AtBa2ClH2 in P4mm, no. 99 by DFT-PBEsol -> highest Gamma-point phonon wavenumber of the calculated cell 980.5 cm⁻¹
AlPOTe3 in P1 by DFT-r2SCAN -> highest Gamma-point phonon wavenumber of the calculated cell 927.5 cm⁻¹
HgMg2S2Se in R3m, no. 160 by DFT-HSE06 -> highest Gamma-point phonon wavenumber of the calculated cell 340.9 cm⁻¹
ditantalum pentoxide (Ta2O5) in Pmmn, no. 59, +1.5% biaxial strain in the (001) plane by DFT-r2SCAN -> highest Gamma-point phonon wavenumber of the calculated cell 950.0 cm⁻¹, strain energy per atom 9.838 meV/atom, average in-plane normal stress (+ tensile, − compressive) 7.621 GPa
AsCa2Na3Sb2Sr in Amm2, no. 38 by DFT-HSE06 -> highest Gamma-point phonon wavenumber of the calculated cell 220.5 cm⁻¹, Na3Sr3AsSb2–Na3Ca3AsSb2 mixing energy (P-62m endmembers as reference) 1.550 meV/atom
Ba4Lu3O10Y in C2, no. 5 by DFT-HSE06 -> highest Gamma-point phonon wavenumber of the calculated cell 653.2 cm⁻¹, Ba2Lu2O5–Ba2Y2O5 mixing energy (Ima2 endmembers as reference) -1.654 meV/atom
Cu2O2Sr in I41/amd, no. 141 by DFT-r2SCAN -> highest Gamma-point phonon wavenumber of the calculated cell 614.6 cm⁻¹
YNi2GeSb in Fmm2 by PET-OMat-S (machine-learned potential) -> highest Gamma-point phonon wavenumber of the calculated cell 259.8 cm⁻¹
indium orthophosphate (InPO4) in Cmmm, no. 65 by MACE-MPA-0+D3(BJ) (machine-learned potential) -> highest Gamma-point phonon wavenumber of the calculated cell 815.3 cm⁻¹
Pb2Rb2S3 in C2/m, no. 12 by DFT-r2SCAN -> highest Gamma-point phonon wavenumber of the calculated cell 262.8 cm⁻¹
BaGa4O8Sr in P-31m, no. 162 by DFT-r2SCAN -> highest Gamma-point phonon wavenumber of the calculated cell 854.5 cm⁻¹
Au8NiPt in P4/m, no. 83 by HISS -> highest Gamma-point phonon wavenumber of the calculated cell 160.0 cm⁻¹, PtAu4–NiAu4 mixing energy (I4/m endmembers as reference) -1.871 meV/atom
copper aluminum dioxide (CuAlO2) in I-42d, no. 122 by DFT-HSE06 -> highest Gamma-point phonon wavenumber of the calculated cell 799.7 cm⁻¹
AsPRb2S4 in P1, no. 1 by DFT-HSE06 -> highest Gamma-point phonon wavenumber of the calculated cell 556.0 cm⁻¹, RbAsS2–RbPS2 mixing energy (Cc endmembers as reference) -1.432 meV/atom
Li3BrCl2 in Imm2 by DFT-PBEsol -> highest Gamma-point phonon wavenumber of the calculated cell 378.9 cm⁻¹
ordered Na1.25Li0.75O in P-43m, no. 215 by DFT-PBEsol -> highest Gamma-point phonon wavenumber of the calculated cell 435.7 cm⁻¹
VNi2Pd in P4/mmm by PET-OMat-S (machine-learned potential) -> highest Gamma-point phonon wavenumber of the calculated cell 261.7 cm⁻¹, VPd3–VNi3 mixing energy (Pm-3m endmembers as reference) 39.44 meV/atom
AlPb3 in Pm-3m by r2SCAN+rVV10 -> highest Gamma-point phonon wavenumber of the calculated cell 81.43 cm⁻¹, ΔE_mix vs. Fm-3m Pb and Fm-3m Al 225.7 meV/atom
Al3C3TaZr5 in Cm, no. 8 by PET-MAD-S 1.6 (machine-learned potential) -> highest Gamma-point phonon wavenumber of the calculated cell 618.5 cm⁻¹, Zr2AlC–Ta2AlC mixing energy (R3m endmembers as reference) -12.02 meV/atom
wurtzite magnesium monosulfide in P63mc, no. 186 by DFT-r2SCAN -> highest Gamma-point phonon wavenumber of the calculated cell 353.1 cm⁻¹
Al3CuGa2O8 in Imm2, no. 44 by DFT-r2SCAN -> highest Gamma-point phonon wavenumber of the calculated cell 777.5 cm⁻¹, CuGa5O8–CuAl5O8 mixing energy (F-43m endmembers as reference) 25.60 meV/atom
Mg2O8Sn3 in C2/m, no. 12 by DFT-PBEsol -> highest Gamma-point phonon wavenumber of the calculated cell 661.7 cm⁻¹
mercury(II) sulfide (HgS) in C2, no. 5 by MACE-MPA-0+D3(BJ) (machine-learned potential) -> highest Gamma-point phonon wavenumber of the calculated cell 330.9 cm⁻¹
cobalt(III) phosphate (CoPO4) in C2/m, no. 12 by PET-OMAD-S+D3(BJ) (machine-learned potential) -> highest Gamma-point phonon wavenumber of the calculated cell 790.3 cm⁻¹
AsLuO6Sr2 in Fm-3m, no. 225 by DFT-r2SCAN -> highest Gamma-point phonon wavenumber of the calculated cell 815.5 cm⁻¹
Cu4In3LaO8 in R-3m, no. 166 by DFT-PBEsol -> highest Gamma-point phonon wavenumber of the calculated cell 671.7 cm⁻¹, G_H 31.80 GPa, Young's modulus (Voigt–Reuss–Hill average) 87.92 GPa, elastic tensor component C11 160.5 GPa, elastic tensor component C12 76.65 GPa, elastic tensor component C13 103.5 GPa
BaSrGeSe4 in Pm by PET-OMAD-S (machine-learned potential) -> highest Gamma-point phonon wavenumber of the calculated cell 288.8 cm⁻¹
NiRh3Zr8 in P422, no. 89 by SevenNet-l3i5 (machine-learned potential) -> highest Gamma-point phonon wavenumber of the calculated cell 219.6 cm⁻¹, RhZr2–NiZr2 mixing energy (I4/mcm endmembers as reference) 5.854 meV/atom
MgSe2Te3Zn4 in P1, no. 1 by DFT-PBEsol -> highest Gamma-point phonon wavenumber of the calculated cell 283.4 cm⁻¹, MgZn4Se5–MgZn4Te5 mixing energy (I-4 endmembers as reference) 18.70 meV/atom, reciprocal of the direction-averaged inverse hole effective mass 0.253 mₑ
MnO2Zn in P-4m2, no. 115 by PET-OMat-S (machine-learned potential) -> highest Gamma-point phonon wavenumber of the calculated cell 486.3 cm⁻¹, ZnO–MnO mixing energy (F-43m endmembers as reference) -6.102 meV/atom
Cu2I5Rb3 in Immm, no. 71 by DFT-HSE06 -> highest Gamma-point phonon wavenumber of the calculated cell 158.3 cm⁻¹
CaClSTl in R3m, no. 160 by r2SCAN+rVV10 -> highest Gamma-point phonon wavenumber of the calculated cell 264.1 cm⁻¹